Calculated properties

Zn6S5Te [P3m1] | PET-OMat-S (machine-learned potential) | formation enthalpy -0.7 eV atom⁻¹
ordered Ta$_{0.75}$Nb$_{0.25}$C [Cmmm] | PBEsol (remark: doubtful: it includes the strain energy of another functional's geometry) | formation enthalpy -0.7 eV atom⁻¹